Task: estimate the r²SCAN result for Cs2ThCl6 in P-3m1.
Answer: lattice constant a 7.649 Å and lattice constant c 6.090 Å
In experiments on it, a = 7.59, c = 6.026 Å (K2GeF6 type).

Task: estimate the r²SCAN result for CaLa₄Te₅ in I4/m, tetragonal.
Answer: lattice constant a 10.23 Å and lattice constant c 6.472 Å